DFT results

1T'-MoTe$_2$(001)/cubic CaSe(100); r2SCAN+rVV10; closest atomic contact across the interface 3.66 Å; interfacial dipole 0.131 eV
cubic LaH$_2$(111)/rock-salt LiF(100); r2SCAN+rVV10; closest atomic contact across the interface 2.10 Å; interfacial dipole 0.678 eV